Computed values

compound	symmetry	system	method	remark	result	expt.
Ge2 Sn1	P3m1, no. 156	In-for-Ge substitution (next to 4 Ge), 1 in 16	PET-OMAD-S (machine-learned potential)	-	substitution energy 0.2 eV	-
ordered LiZnAs0.75P0.25	P-43m, no. 215	-	HSEsol	-	theoretical band gap 1.5 eV	-
C5 Mo1 Si4	R3m, no. 160	neutral antisite C on the Si sublattice (site 4 of 4), 40-atom cell, from the pure elements	GGA-PBEsol	-	formation energy 3.5 eV	-
Cd5S2SeTe2	Cm	neutral S interstitial, 30-atom cell, from the pure elements	r²SCAN	-	formation energy 0.9 eV	-
ordered In0.5Ga0.5P0.5Sb0.5	R3m, no. 160	(11-20)-oriented surface, 6.4 Å film	LDA	-	ionization potential 5.0 eV	-
Al1 Ca1 La1 O4	I4mm, no. 107	(1 0 0)-oriented surface, 9.3 Å film	HSE06@PBE	-	ionization potential 5.6 eV	-
Ir1 Pd1 Si2	Pmm2, no. 25	Ga-for-Si substitution (site 4 of 6), 16.7% Ga	GGA-PBE	-	density of states within about 0.4 eV of the Fermi level 0.327 states/eV per atom	-
Al1 Ga2 N3	Imm2, no. 44	(0 1 0)-oriented surface, 19.1 Å film	revPBE	-	ionization potential 5.7 eV	-
lithium bismuthide (Li3Bi)	P63/mmc, no. 194	neutral vacancy on the Bi sublattice, 24-atom cell	GGA-PBEsol	-	mean outward shift of the defect site's first shell of neighbours 0.053 Å; largest shift of a host atom 0.464 Å	-
GeSi2	P-3m1	(11-20) surface, 7.8 Å film, hydrogen-capped	LDA	-	ionization potential 4.7 eV	-
Cr1 Sn1 Te3	-	2D sheet	GGA-PBEsol	-	magnetic moment 0.6 μB/atom	-
3R-niobium disulfide	-	2D sheet, 5 layers	PBE+D3(BJ)	-	work function 6.1 eV	-
aluminum antimonide (AlSb)	-	(1 1 0)-oriented surface, 6.5 Å film	HSE06+D3(BJ)	-	ionization potential 5.2 eV	ionisation energy 5.22 eV (single crystal, (110) face, 2e+17 carriers per cm³, 300 K, p-type, photoemission threshold)
CoCuAl	F-43m	(110) surface, 3.9 Å film	LDA	doubtful: it includes the strain energy of another functional's geometry	surface energy 1.6 J/m2	-
anatase-type tin dioxide	-	-	GGA-PBEsol	-	lattice constant a 4.015 Å; lattice constant c 10.26 Å; density 6.051 g/cm³; mean distance to the nearest neighbour 2.065 Å; shortest distance between two atoms 2.065 Å	SnO2 (phase not stated): density 6950 kg/m³ (tetragonal)
Mn3Si	Fm-3m	-	GGA-PBEsol	doubtful	density of states within about 0.2 eV of the Fermi level 0.927 states/eV per atom; mean Fermi velocity 1.813 10⁵ m/s; spin polarisation near the Fermi level 77.22 %; largest spin moment on one atom 2.197 μB	ordered moment 2 μB (Heusler type, for Mn, Mn I site, approximate)
Mo1 N2 Ti1	P-6, no. 174	-	r²SCAN	-	density of states within about 0.4 eV of the Fermi level 0.282 states/eV per atom	-
Al3 Cu1 Pt1	P3m1, no. 156	(11-20)-oriented surface, 8.5 Å film	GGA-PBE	-	work function 4.6 eV	-
Ge5Si	Cm	neutral Ge interstitial, under +1% of biaxial strain in the (001) plane, 30-atom cell, Si-rich	GGA-PBE	doubtful: it includes the strain energy of another functional's geometry	formation energy 3.7 eV	-
Hf2 Nb1 O8 Ti1	C2/m, no. 12	-	r²SCAN	-	density of states within about 0.4 eV of the Fermi level 0.335 states/eV per atom	-
orthorhombic CaCl2	Pnnm	(001) surface, 6.2 Å film	optB88-vdW	-	ionization potential 6.5 eV	-
nickel monosilicide (NiSi)	Pmmn, no. 59	(0 1 0)-oriented surface, 9.8 Å film	LDA	-	work function 5.0 eV	NiSi (Pnma): work function 4.82 eV
Si4 Ta1 Ti1	P2/c, no. 13	(0 0 1)-oriented surface, 4.1 Å film	GGA-PBEsol	-	density of states within about 0.2 eV of the Fermi level 0.629 states/eV per atom	-
As1 Cu1 K2	Cmcm, no. 63	-	PBE+D3	-	theoretical smallest direct gap 1.124 eV	-